First-principles data

## ZrHfS4 (space group Pc)
GGA-PBE results
remark: doubtful: it includes the strain energy of another functional's geometry
ZrS2–HfS2 mixing energy (Pca21 endmembers as reference): 0.158 meV per atom